Computed values

Ti3Fe2Zn [P4/mmm] / HSEsol / density of states within about 0.2 eV of the Fermi level 0.169 states/eV per atom / shear modulus (Hill average) 118.3 GPa / Young's modulus (Hill average) 293.5 GPa / elastic constant C11 370.6 GPa / elastic constant C12 88.12 GPa / elastic constant C13 126.9 GPa